When N in place of O at the 180° domain wall on (010) in polar orthorhombic (Pca21) HfO2 (with the tetragonal pattern reversed and the polar layers in register, which is locally Pbca, charge -1, defect at (0.25, 0.75, 0.25) of the non-polar parent's cell, 3-fold O site, one defect per 53 Å² of wall, wall moving with oxygen crossing the cation plane) is calculated with r2SCAN on r2SCAN+rVV10 geometries (remark: not checked against measurements; uncorrected for its images' field, which can attract the wall), the E_b (wall step through the defect, easier direction) is 0.855 eV, the E_a for the wall step through the defect, harder direction is 0.908 eV, the overall energy barrier for the domain wall to pass the defect, easier direction is 0.912 eV and the overall barrier to wall passage through the defect, higher-barrier direction is 0.949 eV.
When ClF3 adsorbed on Si(111), with one H on each top Si atom (coverage 0.87 per nm², intact) is calculated with RPBE-D3//r2SCAN+rVV10 (remark: not checked against measurements; at best metastable, as a reacted form is lower in r2SCAN+rVV10), the adsorption energy (negative if bound) is -0.31 eV.
We ran rev-vdW-DF2//r2SCAN+rVV10 on the reaction Ru(tmm)(CO)3 → C7H5O3Ru* + H* (by C-H scission; Ru(tmm)(CO)3 = tricarbonyl(trimethylenemethane)ruthenium) at a full inhibitor layer of (dimethylamino)trimethylsilane (bound by SiMe3(NMe2) → SiC5H14N* + ½ H2; 2.0 per nm²), less one molecule per cell, on bare Co(0001) surface (1.47 nm² cell) (remark: not checked against measurements; no path to this product was searched) and found that its ΔE, separated reactants → adsorbed products is -2.79 eV.
We ran RPBE on an As dangling bond (backed by one Al, one Ga and one In) near the interface of Al2O3 on As-terminated In0.5Ga0.5As(001) (1.1 Å into the In0.5Ga0.5As from interface 1, the upper As-terminated (001) face of In0.5Ga0.5As against Al2O3, total charge 0, reaction: among the atoms of As• + HF, a step that breaks F-H and forms As-H) (remark: one path at one site in one model; not checked against measurements) and found that its E_FS − E_IS is -0.66 eV.
When an O atom (bonded to 3 Ga and 1 Zn; to 3 Ga without the defect; 3.98 Å from the defect) at interstitial H (charge -1; as a hydroxyl; nearest metals Ga at 2.4 Å, In at 2.5 Å, Zn at 2.6 Å, In at 2.6 Å and Ga at 3.5 Å) in a-InGaZnO4 model prepared by cooling at 3 K/ps is calculated with r²SCAN (remark: such values missed their lab check; a learned potential made the glass; metals trap two of the electrons, and in HSE06 such forms are almost never as stable as charge +1; includes a lasting rearrangement of the glass), the ¹⁷O quadrupolar coupling constant C_Q is 2.88 MHz and the asymmetry parameter η of the electric field gradient tensor is 0.60.
When the B-F pair (B_Ga–F_i) in wurtzite GaN (space group P63mc) (charge -1, atom: B with 1 F at 1.37 Å and 3 N at 1.63 Å, part of the defect) is calculated with HSE06 ΔSCF on r2SCAN geometries (remark: such values missed their lab check, which had only other elements), the ΔE_B(B 1s) relative to B_Ga (q = 0) is -0.16 eV.
When the reaction Hf-O + CH3OH → Hf-OCH3 + H-O of one molecule with one Hf-O bond in amorphous HfO2 network (at one 2.17 Å bond picked as typical, with the attacked Hf bonded to 7 O, and the leaving O to 4 Hf at angles of 101°, 106° and 130° to the bond) is calculated with r2SCAN+rVV10 (remark: barely checked against measurements; a learned potential made the glass; other bonds change too; probably about 0.2 eV too low, to judge by coupled cluster on molecules; the search is unsure in glasses with a metal; the attacked bond doesn't fully break; a higher saddle may lie on the way), the ΔE‡ relative to the molecule's lowest minimum beside the bond is 1.03 eV.
We ran rev-vdW-DF2 on MoO2Cl adsorbed on Mo(110) precovered with 8.0 O per nm² (1.12 nm² cell) (remark: the layer rearranges into a higher form than its reference, and a lower one may exist) and found that its shortest Mo(adsorbate)–Mo(surface) bond length is 2.60 Å, its minimum bond length from adsorbed-species chlorine to surface molybdenum is 2.58 Å, its minimum bond length from adsorbed-species oxygen to surface molybdenum is 2.05 Å, its r(Mo–Cl) within the adsorbate is 2.36 Å and its longest intra-adsorbate Mo-O bond length is 1.90 Å.